First-principles data

ScSeCl in Pmmn by HSE06 hybrid DFT => calculated least direct gap 2.36 eV